Calculated properties

r2SCAN+rVV10 gives Rb4MgF6 in R-3c, #167 a formation energy per atom of -3.21 eV atom⁻¹.

r²SCAN gives Ba4CeTiO8 in Cmmm a net magnetization of 0.00 μ_B/atom.

BEEF-vdW, on RPBE's structures gives a (0 0 1) slab of stannite Cu2CdSnTe4 (remark: relaxed again to a volume 9% larger than its try's) a H adsorption energy (BEEF-vdW) of 1.02 eV, a S adsorption energy (BEEF-vdW) of 0.51 eV and an E_ads(H) − E_ads(S) (BEEF-vdW) of 0.52 eV.

r²SCAN gives a (10-14) slab of La2O in R-3m, #166 a surface formation energy of 0.64 J/m^2.

DD-r2SCANH with spin-orbit coupling gives MgSiSbP in I212121 an E_g^dir − E_g (DD-r2SCANH) of 0.00 eV.

r²SCAN gives the (331) surface of Ni2NbAl in Fm-3m (no spin) a WF of 4.47 eV.

r2SCAN+rVV10 gives Y2TeS2 in Immm, #71 a density of 4.11 g/cm^3, an energy relative to competing phases of 15 meV atom⁻¹ and a cohesive energy of 5.63 eV atom⁻¹.

HSE06 gives β-YPS a calculated direct gap E_g^dir of 6.59 eV.

HSE06, as a correction to r2SCAN+rVV10 gives a (0 0 1) slab of tetragonal diruthenium trisilicide in P-4c2, #116 (remark: a learned potential puts a cut that couldn't be used 0.54 J/m² lower; the crystal distorts in a learned potential) an IP (HSE06, most stable facet) of 4.77 eV and an EA (HSE06) of 3.91 eV.

r2SCAN+rVV10 predicts that BaPtBi in Pnma, #62 has a V/N of 27.7 Å3/atom.

r²SCAN gives Bi2SiO5 (bismuth metasilicate) in Cmc21, #36 an electronic contribution to the dielectric constant from r2SCAN of 4.55.

r2SCAN+rVV10 predicts that CaMnC in P4/nmm, #129 has an incompressibility of 72 GPa.

r²SCAN gives ordered Hf0.25Zr0.75O2 in P-1, #2 a formation energy per atom of -3.77 eV atom⁻¹.

r2SCAN+rVV10 gives Pd2AuBi in P4/mmm, #123 a formation energy per atom of -0.12 eV atom⁻¹.

r²SCAN gives Sr3Pt2Cu in Pnma, #62 a V/N of 26.8 Å3/atom.

r2SCAN+rVV10 predicts that MgFe(CO3)2 in R-3 has an incompressibility of 127 GPa.

r²SCAN predicts that KLa4Se5 in C2/m, #12 has a net magnetization of 0.00 μ_B/atom.

r²SCAN gives a (1 1 1) slab of Ta2Ge in I4/mcm, #140 a surface formation energy of 2.15 J/m^2.

r²SCAN predicts that a (1 1 -1) slab of BiIn(BO3)2 in C2, #5 has a surface formation energy of 0.66 J/m^2.

r²SCAN predicts that a neutral O monovacancy in YMn7O12 in Im-3, #204 (μ_O at the O-rich limit) has a formation energy E_f of 3.98 eV.

r²SCAN gives a (1 3 0) slab of Sc4GaS2 in Cmcm, #63 a surface formation energy of 0.95 J/m^2.

GW (G0W0@r2SCAN) predicts that CaMg3Si4O12 in C2, #5 has a calculated E_gap of 8.30 eV.

the Bethe-Salpeter equation (on r2SCAN's bands) gives Cs2SiS3 in C2/m, #12 (gap: HSE06) a lowest singlet exciton binding energy from the Bethe–Salpeter equation of 1.219 eV, an energy of the first bright exciton relative to the lowest singlet exciton of 732 meV, an energy of the first non-dark singlet exciton relative to the lowest singlet of 555 meV, a total oscillator strength of the lowest bright exciton of 0.44 per nm³, an oscillator strength f of the lowest-energy bright exciton, maximized over light polarization of 1.3 per nm³ and an exciton singlet–triplet splitting of 179.5 meV.

HSE06 gives Li2GeOS2 in Cmc21 a calculated E_gap of 4.03 eV.

G0W0@r2SCAN (with r2SCAN's spin-orbit coupling added) gives ordered BeSiAs1.5P0.5 in C2, #5 a calculated minimum direct band gap (G0W0+SOC) of 1.88 eV and a lowest direct bandgap relative to the fundamental bandgap (one-shot GW with spin-orbit interaction) of 0.07 eV.

r²SCAN predicts that CaTmIn6 in P4/mmm, #123 has a shear modulus of 26 GPa and a Young's modulus of 66 GPa.

RPBE gives Zr2CuGe4 in Cmcm, #63 (remark: +0.68 eV on another face) a DFT-RPBE adsorption energy of atomic hydrogen minus that of OH of 0.33 eV.

r²SCAN predicts that Tb2Ir2Hg in C2/c, #15 has a density of 13.99 g/cm^3, an energy relative to competing phases of 33 meV atom⁻¹ and a total DOS at the Fermi energy of 0.28 per eV per atom.

r²SCAN predicts that TaSiAs in P4/nmm, #129 has a shear modulus of 109 GPa and a Young's modulus of 269 GPa.

r2SCAN+rVV10 predicts that a (1 0 5) slab of La5Sb4I in Immm, #71 has a WF of 3.18 eV.

r2SCAN+rVV10 gives Ga4As3Se in I-42m, #121 a Wulff shape elongation of 1.14, an ECS flatness of 1, a largest {hkl} Wulff area fraction of 38 %, an area-weighted mean surface energy from the Wulff construction of 0.43 J/m^2, a 5 nm particle formation energy of -0.261 eV atom⁻¹ and a sphericity (Wulff construction) of 0.94.

HSE06, as a correction to r2SCAN+rVV10 gives a (1 1 0) slab of ZnBeGe2N4 in I-4, #82 (remark: from the mean of two faces 0.6 eV apart) an IP (HSE06, most stable facet) of 6.79 eV and an EA (HSE06) of 2.93 eV.